near-interface O vacancy in a-Al2O3/β-Ga2O3(-201), 1.1 Å into the β-Ga2O3 from interface 1, at a site bonded to 3 Ga by HSE06 (remark: one site in one model) -> net spin magnetic moment in charge state +1 1 μ_B, nearest Ga–Ga spacing across the vacancy for q = +1 2.95 Å, largest atomic Hirshfeld spin population, on Ga, charge state +1 0.27 μ_B
NO group replacing one S atom in a suspended 1T-HfS2 monolayer by HSE06 (remark: such sites, shapes and spins missed their lab check) -> net spin polarization N_↑ − N_↓ in the 0 charge state 1 μ_B, net spin polarization N_↑ − N_↓ in the -1 charge state 0.0 μ_B
V_O near the a-Al2O3/1L-WSe2 interface, 5.5 Å into the amorphous Al2O3 from interface 2, at a site bonded to 3 Al by HSE06+D3(BJ) (remark: one site in one model) -> net spin magnetic moment in charge state +1 1 μ_B, nearest Al–Al spacing across the vacancy for q = +1 2.85 Å, largest atomic Hirshfeld spin population, on Al, charge state +1 0.33 μ_B
near-interface V_O–N defect in the o-HfO2(100)/a-SiO2 stack, 0.3 Å into the orthorhombic HfO2 from interface 1 by HSE06 (remark: one site in one model; the defect moves or rebonds away from this site) -> net spin magnetic moment in charge state +4 1 μ_B, length of the shortest bond formed by the N atom, with O, charge state +4 1.274 Å, intrinsic atomic orbital (IAO) partial charge of N in charge state +4 0.11 e, largest atomic Hirshfeld spin population, on N, charge state +4 0.47 μ_B
V_N near the HfO2/GaN(0001) interface, 6.2 Å into the GaN from interface 2, the N face, (000-1), of GaN against HfO2, at a site bonded to 4 Ga by HSE06 (remark: one site in one model) -> net spin magnetic moment in charge state -1 0.00 μ_B, nearest Ga–Ga spacing across the vacancy for q = -1 2.66 Å
V_O+H near the a-Al2O3/SnO(001) interface, 2.7 Å into the SnO from interface 1 by HSE06+D3(BJ) (remark: one site in one model) -> net spin magnetic moment in charge state 0 1 μ_B, length of the shortest bond formed by the H atom, with Sn, charge state 0 2.026 Å, intrinsic atomic orbital (IAO) partial charge of H in charge state 0 -0.24 e, largest atomic Hirshfeld spin population, on Sn, charge state 0 0.23 μ_B
an O vacancy near the interface of amorphous SiO2 on β-Ga2O3(-201), 3.7 Å into the β-Ga2O3 from interface 1, at a site bonded to 3 Ga by HSE06 (remark: one site in one model) -> net spin magnetic moment in charge state +1 1 μ_B, nearest Ga–Ga spacing across the vacancy for q = +1 2.91 Å, largest atomic Hirshfeld spin population, on Ga, charge state +1 0.31 μ_B
interstitial H near the interface of Hf0.5Zr0.5O2/SiO2 on Si(001), 2.3 Å into the amorphous Hf0.5Zr0.5O2 from interface 2, the first interface of SiO2 with Hf0.5Zr0.5O2, bonded to 1 O at charge +1, bonded to 2 Hf at charge -1 by HSE06 (remark: one site in one model; the H stays a proton, with its electrons on the stack's own atoms) -> net spin magnetic moment in charge state 0 1 μ_B, length of the shortest bond formed by the H atom, with O, charge state 0 0.962 Å, intrinsic atomic orbital (IAO) partial charge of H in charge state 0 0.40 e, largest atomic Hirshfeld spin population, on Zr, charge state 0 0.43 μ_B
a Mo vacancy near the interface of amorphous HfO2 on monolayer MoS2, 3.0 Å into the monolayer MoS2 from interface 1, at a site bonded to 6 S by HSE06+D3(BJ) (remark: one site in one model; the carrier is trapped on other atoms nearby) -> net spin magnetic moment in charge state -2 0.00 μ_B, nearest S–S spacing across the vacancy for q = -2 2.03 Å
interstitial Cl near the interface of HfO2/SiO2 on Si(001) (model 2), 1.7 Å into the amorphous SiO2 from interface 4, the lower (001) face of Si against SiO2, bonded to 1 Si at charge +1, bonded to 1 Hf + 1 Si at charge -1 by HSE06 (remark: one site in one model; its depth differs with its charge) -> net spin magnetic moment in charge state -1 0.00 μ_B, length of the shortest bond formed by the Cl atom, with Si, charge state -1 2.111 Å, intrinsic atomic orbital (IAO) partial charge of Cl in charge state -1 -0.21 e
V_O carrying 2 extra H atoms near the amorphous SiO2/orthorhombic Hf0.5Zr0.5O2(100) interface, 1.8 Å into the orthorhombic Hf0.5Zr0.5O2 from interface 1 by HSE06 (remark: one site in one model) -> net spin magnetic moment in charge state -1 1 μ_B, largest atomic Hirshfeld spin population, on Zr, charge state -1 0.59 μ_B
Si dangling bond (backed by three O) with added SH near the interface of SiO2 on Si0.75Ge0.25(110) strained to Si, 4.3 Å into the amorphous SiO2 from interface 2 by HSE06 (remark: one site in one model) -> net spin magnetic moment in charge state 0 0.00 μ_B